{"compound": "Zn2BeMgSe4", "space_group": "Ama2", "method": "PBEsol", "electron effective mass [electron masses]": 0.14}
{"compound": "tetragonal perovskite potassium niobium oxide", "system": "+2% (110) biaxial strain, out-of-plane dimension fixed", "method": "r2SCAN", "remark": "doubtful", "electron effective mass [electron masses]": 0.45}
{"compound": "ordered Cd0.5Mg0.5S", "space_group": "I-42d", "method": "HSE06", "electron effective mass [electron masses]": 0.24}
{"compound": "LiCd2GaSe4", "space_group": "I-42m", "method": "WC", "electron effective mass [electron masses]": 0.13}
{"compound": "TaRb3Te4", "space_group": "I-43m", "system": "(001) biaxial strain, ε = +2.4%", "method": "MS1", "electron effective mass [electron masses]": 0.88}
{"compound": "Sn2Nb2O7", "space_group": "C2/m", "method": "LAK", "remark": "doubtful", "electron effective mass [electron masses]": 1.29}
{"compound": "CH2ClI", "space_group": "Pna21", "system": "(001) biaxial strain, ε = +1%", "method": "rVV10", "electron effective mass [electron masses]": 1.23}
{"compound": "Mg6S2SeTe3", "space_group": "P3m1", "method": "PBEsol", "electron effective mass [electron masses]": 0.22}
{"compound": "Sn2HfS4Se2", "space_group": "P-3m1", "method": "PBEsol", "electron effective mass [electron masses]": 0.43}
{"compound": "CdSrRb2As2", "space_group": "P-4m2", "method": "HSE06", "electron effective mass [electron masses]": 0.14}
{"compound": "C6H8O4", "space_group": "P1", "system": "pressure: 4 GPa", "method": "LDA", "remark": "doubtful", "electron effective mass [electron masses]": 2.45}
{"compound": "C4Cl6Ge2O4Ru", "space_group": "P21/c", "system": "pressure: 3 GPa", "method": "optPBE-vdW", "electron effective mass [electron masses]": 6.86}
{"compound": "Ba4CaO5", "space_group": "I4/m", "method": "r2SCAN", "remark": "doubtful", "electron effective mass [electron masses]": 0.55}
{"compound": "SrTaBr7", "space_group": "P21/m", "method": "LDA", "remark": "doubtful", "electron effective mass [electron masses]": 2.70}
{"compound": "ZnAu2GeS4", "space_group": "Pmn21", "method": "PBEsol", "electron effective mass [electron masses]": 0.32}
{"compound": "HgCdMgS3", "space_group": "C2221", "method": "rMS-RPBEl", "electron effective mass [electron masses]": 0.18}